When Sn single atom on pristine 1H-phase WSe2 monolayer, free-standing is calculated with r²SCAN+rVV10 (remark: not checked against measurements; assumes that the spin changes freely), the trans-sheet penetration energy barrier measured from the as-landed position is 4.93 eV.

We ran ωB97M-V/SMD//B3LYP-D4 on the aqueous GeH(GeH3)2–H + H2O reaction (Ge–H cleavage, germanium cluster model) (4 further explicit waters, in pure water, direct path with no adduct) (remark: this method missed its lab check; the change with temperature is unreliable; ωB97M-V's barriers for Ge and SiGe are far above those from measured etch rates) and found that its effective activation Gibbs energy at 80 °C (maximum rise above the lowest preceding minimum, reactants included) is 200.8 kJ/mol, its log10 of the Eyring rate constant per bond (s⁻¹) in pure water at 80 °C is -16.8, its effective activation Gibbs energy at 160 °C (maximum rise above the lowest preceding minimum, reactants included) is 216.7 kJ/mol and its log10 of the Eyring rate constant per bond (s⁻¹) in pure water at 160 °C is -13.2.

We ran TASK on r²SCAN geometries on SiGe:In (F-43m, [In] = 1.5×10²¹ cm⁻³, 6.25% of the Ge sublattice) (ordered alloy, periodic array of neutral dopants, at the undoped r2SCAN lattice, no spin-orbit coupling) (remark: not checked against measurements) and found that its free holes per dopant is 1.

When the reaction GeH4(g) → GeH3* + H* (dissociative adsorption) at the two atoms of one dimer (bare Si and bare Si) on clean Si(001)-2×1, with one P atom in the nearest like top site that isn't bonded to the site (2.36 nm² cell) is calculated with transition-state theory on rev-vdW-DF2//r²SCAN+rVV10 (remark: r2SCAN+rVV10 missed its lab check on barriers), the log10 of the surface reaction rate constant in s⁻¹, starting from the adsorbed state, at 800 °C is 10.6 and the log10 of the surface reaction rate constant in s⁻¹, starting from the adsorbed state, at 1000 °C is 10.8.

We ran LAK + Boltzmann transport with a constant relaxation time on SrNi12B6 [No. 166] (r2SCAN structure) (remark: the same calculation in r2SCAN missed its lab check on Hall coefficients for a constant mean free path) and found that its ordinary R_H (B ∥ a, B → 0, 295 K) is -1.42 ×10⁻¹⁰ m³/C, its ordinary Hall coefficient R_0 in the low-field limit (T = 295 K, H ∥ c, negative for electrons) is -0.785 ×10⁻¹⁰ m³/C and its ordinary ⟨R_H⟩ (295 K, B → 0, orientation average) is -1.21 ×10⁻¹⁰ m³/C.

When a Ga atom (with a share of the trapped electrons; neighbours O at 1.86, 1.94, 1.94 and 2.12 Å; nearest metal Ga at 2.54 Å; 1.7 Å from the defect) at an O vacancy (charge 0; the missing O was bonded to 3 Ga; nearest metals Ga at 1.5 Å, Ga at 1.7 Å, Ga at 2.0 Å, Ga at 2.8 Å and Ga at 3.1 Å) in Ga2O3 (amorphous) is calculated with r²SCAN ΔSCF (remark: not checked against measurements; a learned potential made the glass), the Ga 2p core-level shift (CLS) from the mean Ga binding energy in the pristine film is -0.13 eV.

When Ru [P63/mmc] (in shear on (0001) along [1-100], other stresses relaxed) is calculated with r²SCAN, the shear stress (true) at 1.4% applied shear strain is 2.78 GPa, the shear stress (true) at 3.5% applied shear strain is 6.85 GPa, the shear stress (true) at 7% applied shear strain is 12.9 GPa, the shear stress (true) at 10.5% applied shear strain is 16.9 GPa, the shear stress (true) at 12.2% applied shear strain is 17.8 GPa and the shear stress (true) at 14% applied shear strain is 17.5 GPa.

When substitutional Cl at a top-layer Si site of the Si-terminated tetragonal MoSi2(112) surface (Cl relaxes off the site) is calculated with RPBE on rescaled rev-vdW-DF2 geometries (remark: the same calculation in rev-vdW-DF2 missed its lab check on pure metals), the E_sub (Cl from HCl(g) − ½H2(g), Si to Si(s)) is 0.21 eV and the energy of segregation from the corresponding site 4.4 Å deep to this site (negative if favorable) is -4.12 eV.

When Fe in place of Ti paired with a vacancy of O at the head-to-tail 90° domain wall on (101) in tetragonal PbTiO3 (charge +1, defect at (0.5, 0.5, 0.5) and (1, 0.5, 0.5) of the non-polar parent's cell, one defect per 89 Å² of wall) is calculated with PBEsol on r²SCAN+rVV10 geometries (remark: not checked against measurements; a lower bound), the DW migration barrier, defect-free, same wall area is 0.047 eV.

We ran HSE06//r²SCAN+rVV10 on Cl-covered Si(100) at 3.4 Cl atoms/nm², starting from the clean p(2×2) buckled-dimer surface (1.18 nm² cell) (remark: r2SCAN+rVV10 missed its lab check on level shifts) and found that its modification-induced vacuum level shift, measured against the potential deep inside the slab is 0.50 eV.

We ran HSE06 on the Ag_Sn defect in cassiterite (stannic oxide) (in its lowest form at each charge) (remark: the supercell may bias an open shell's anisotropy; not checked against measurements) and found that its dΔE_f/dε for (001) in-plane biaxial strain (positive in tension), q = -1, ε_F = 0 at the VBM is -53 meV/% and its strain derivative of the defect formation energy under uniaxial tension along [100], charge state -1, Fermi level at the VBM is -11 meV/%.

When a surface Hf atom (bonded to 6 O; 2.1 Å below the adsorbate-free surface's top heavy atom) beside the adsorbed product of the step O-H* + (O)2Hf(NMe2)2* → (O)3Hf(NMe2)* + HNMe2 (earlier: Hf(NMe2)4 binds at O-H and loses NMe2 as HNMe2, then the grafted group loses NMe2 as HNMe2 to another O-H) on hydroxylated monoclinic HfO2(-111), with 2.3 terminal OH and 2.3 bridging OH per nm² (coverage 0.76 per nm²) is calculated with r²SCAN ΔSCF on r²SCAN+rVV10 geometries (remark: its lab check passed, but had no case like this; the product may have lower forms; less sure for a transition metal in a compound), the Hf 4f7/2 chemical shift referenced to the substrate's own Hf 4f7/2 line is -0.03 eV, the Hf 4f7/2 CLS in the initial-state approximation, relative to the substrate peak is -0.13 eV and the screening component of the substrate-referenced hafnium 4f7/2 binding-energy shift is 0.10 eV.

We ran HSE06 on the V_O-V_O complex in θ-aluminium oxide [No. 12] (in its lowest form at each charge) (remark: its two charges lie on unlike sites or axes; not checked against measurements) and found that its (0/−1) thermodynamic transition level above the valence band edge is 6.38 eV, its rate of change with pressure of E_T − E_V for the (0/-1) level is 16 meV/GPa and its ∂(E_CBM − ε(0/-1))/∂P is 29 meV/GPa.

When cubic Laves phase LuIr2 (r2SCAN structure) is calculated with PBEsol, the ρ₀ × λ, isotropic constant electron mean free path is 22.2 ×10⁻¹⁶ Ω m².

When the reaction NiCp(NO)* + O* → Ni(cyclo[CCHCHCHCH])(NO)* + OH* on Ni(111) is calculated with optB88-vdW//rev-vdW-DF2 (remark: the same calculation in rev-vdW-DF2 missed its lab check), the activation energy relative to the separately adsorbed reactants is 1.26 eV.

We ran RPBE//rev-vdW-DF2 on the reaction CH3CCH* → CH2CCH* + H* on Si-terminated IrSi(011) (axes b < a < c) (remark: not checked against measurements) and found that its reaction energy relative to isolated adsorbed species, without coadsorbate interactions is 0.68 eV.

When the gas-phase reaction Rh(C5Me5)(CO)2 + NH3 → Rh(NH2)(CO)2 + C5Me5H is calculated with CCSD(T)//PBE0-D3(BJ) (remark: not checked against measurements), the reaction enthalpy at 298 K is 198.1 kJ/mol.

When the Br_Ge defect in zinc-blende Ge0.5Si0.5 [No. 216] is calculated with r²SCAN (remark: a lower state may be missing), the number of singly occupied orbitals in the +1 charge state is 0.0, the number of singly occupied orbitals in the 0 charge state is 1 and the Br local moment for q = 0 (PAW sphere) is 0.07 μB.

When coplanar N_Te–V_Te defect pair in 2D 2H-MoTe2 (free-standing monolayer) is calculated with HSE06 (remark: not checked against measurements), the neutral defect formation energy referenced to N2 gas and solid Te is 3.75 eV.

When the aqueous cleavage of the Si-O bond of Si(OH)3-OB(OH)3⁻ (a cluster model of borosilicate glass) by F⁻ (3 further explicit waters, etchant at 1 mol/L, associative path) is calculated with ωB97M-V/C-PCM//B3LYP-D4 (remark: this method missed its lab check; in ωB97M-V/SMD it lies below a neighboring minimum, so is no barrier from that side; continuum solvation is poor at so high a charge), the G(TS2) − G(separated reactants) for H transfer at 25 °C is 61.0 kJ/mol.

We ran non-spin-polarized r²SCAN+rVV10//rev-vdW-DF2 in VASP on CHNC* → CH* + CN* on Rh(111) (remark: the same calculation in rev-vdW-DF2 missed its lab check; these minima needn't be the lowest) and found that its forward barrier height from the neighboring reactant-side minimum to the saddle point is 0.583 eV and its reverse activation energy relative to the adjacent product-side local minimum is 1.375 eV.

We ran scalar-relativistic LDA on a pair of neutral Ca and Pt atoms in vacuum (lowest electronic state found, relative to the separate atoms) (remark: not checked against measurements) and found that its energy relative to the separated atoms at R = 0.7 Å is 666.9 eV, its energy relative to the separated atoms at R = 0.8 Å is 388.0 eV and its energy relative to the separated atoms at R = 0.9 Å is 231.0 eV.

When a pair of neutral B and Pt atoms in vacuum (lowest electronic state found, spin-unrestricted) is calculated with scalar-relativistic MP2 (remark: unlike r2SCAN's), the difference between the numbers of majority- and minority-spin electrons at 0.25 Å is 1.

When the gas-phase reaction BMe2(OMe) → BHMe2 + HCHO is calculated with ωB97M-V//PBE0-D3(BJ) (remark: not checked against measurements), the reaction enthalpy at 298 K is 231.8 kJ/mol, the reaction free energy at 298 K and 1 bar is 184 kJ/mol, the reaction free energy at 500 K and 1 bar is 151 kJ/mol and the reaction free energy at 700 K and 1 bar is 118 kJ/mol.

We ran ωB97M-V/SMD//B3LYP-D4 on the first transition state in the aqueous oxidation of the Si-Si bond of Si(OH)3-SiH3 (a cluster model of silicon) by H2O2 with H3O⁺ (3 further explicit waters, etchant at 1 mol/L, its parts already together, multistep oxidation; at this point: Si-O forms and 2 H transfers) and found that its Wiberg bond order between the central Si and the leaving Si is 0.89, its IAO charge on the central Si atom is 1.51 e, its q_IAO(leaving Si) is 0.28 e and its Si-O WBO (bond being formed) is 0.39.

When the aqueous cleavage of the Si-O bond of Si(CH3)3-OSiH3 (a cluster model of a low-k organosilicate) by water (helped by H2SO4) (3 further explicit waters, etchant at 1 mol/L, its parts already together, associative path) is calculated with LC-ωPBE-D3(BJ)/SMD//B3LYP-D4 (remark: this method missed its lab check), the effective activation Gibbs energy at 25 °C (maximum rise above the lowest preceding minimum, reactants included) is 91.4 kJ/mol and the log₁₀(k_TST/s⁻¹) per bond (25 °C, [preassociated etchant] = 1 M) is -3.2.

We ran HSE06 on r²SCAN+rVV10 geometries on orthorhombic antipolar Hf0.5Zr0.5O2 (space group No. 61, Pbca) containing strontium on 6.25% of its cation sites and charge-balancing oxygen vacancies on 3.12% of its O sites (stress-free, one quasi-random Hf15Zr15Sr2O62 cell) (remark: not checked against measurements) and found that its energy relative to the polar orthorhombic Pca2_1 phase is -16.6 meV per formula unit.

When SiH2Cl2 on Co/Si-terminated CoSi(100) with 8.5 preadsorbed Cl atoms/nm² (1.17 nm² cell) is calculated with rev-vdW-DF2 (remark: this method missed its lab check on clean surfaces; the surface itself rearranges; it may split as it lands; an adsorbed state may be short-lived; it binds differently on the clean surface), the adsorption energy relative to that on the clean surface (positive = destabilized) is 1.35 eV.

We ran HSE06-D3(BJ)//r²SCAN+rVV10 with a ωB97M-V cluster correction on the etch step (*O)3SiF + FNO(g) → (*O)2SiF2 + *ONO (FNO breaking the Si-O back bond) on amorphous SiO2 with 4.1 OH per nm² (at the Si that starts bonded to F at 1.58, O at 1.60, O at 1.61 and O at 1.63 Å, whose 1.60 Å bond breaks, 1.45 nm² cell) (remark: not checked against measurements; one patch of a glass that a learned potential made; one site of one small amorphous model; the reference surface relaxed to a lower form; the surface is metastable, as it has a lower form) and found that its reactant adsorption energy (negative if bound) is -0.38 eV and its product energy relative to the separated reactants is 0.10 eV.

We ran HSE06-D3(BJ)//r²SCAN+rVV10 on the reaction H* + H* → H2(g) (recombinative desorption) at two neighbouring top atoms (Si-H and Si-H) on H-covered 4H-SiC(0001) (0.98 nm² cell) (remark: not checked against measurements) and found that its energy change of reaction, final state = separated products is 3.36 eV.

We ran HSE06-D3//r²SCAN+rVV10 on H2O adsorbed on a bare amorphous InGaZnO4 slab (coverage 0.86 per nm², reacted: split into OH (on Ga and In) and H (on O), 1 O-H bond opened) (remark: not checked against measurements; one small patch, and a learned potential made the glass; other products may be lower) and found that its adsorption energy of the reacted state relative to the gas-phase molecule (negative if exothermic) is -1.26 eV.

When the reaction SiN* → N* + Si* on Mo(110) is calculated with optB88-vdW//rev-vdW-DF2 (remark: not checked against measurements), the reaction energy relative to isolated adsorbed species, without coadsorbate interactions is -0.42 eV.